DFT results

crystal	symmetry	case	theory	remark	result
Lu₅IrIn₄	No. 123	-	PBEsol	-	ΔE_f -0.55 eV atom⁻¹
TaNb2MoCo8	P3m1	at 5 GPa	HSE06	-	electronic density of states near the Fermi level (within about 0.4 eV) 0.498 states/eV per atom; spin polarisation of the electronic states near the Fermi level -6.77 %; highest spin magnetic moment among all atomic sites 2.192 μ_B
UCuAs₂	No. 129	under biaxial strain of +1.5% in the (001) plane	PBEsol	doubtful: differences from other cells or methods may come from unequal k-meshes, smearings or other settings	highest spin magnetic moment among all atomic sites 1.828 μ_B
Au₅Ag₄Bi	No. 156	-	r2SCAN+SOC	-	electronic density of states near the Fermi level (within about 0.2 eV) 0.292 states/eV per atom